We ran the Bethe-Salpeter equation (on r2SCAN's bands, from HSE06's gap) on trigonal Rb2AgBiI6 (P-3) (gap: HSE06) and found that its E_opt (lowest bright exciton, band gap from HSE06) is 2.53 eV.